DFT results

orthorhombic Na$_2$TlIrF$_8$ (Cmmm)
functional: r2SCAN + SOC
valence-band spin splitting Δ$_v$: 0.00 meV
valence-band spin-splitting constant: 0.00 eV Å
SOC-induced conduction-band spin splitting: 0.00 meV
conduction-band spin-splitting coefficient α: 0.00 eV Å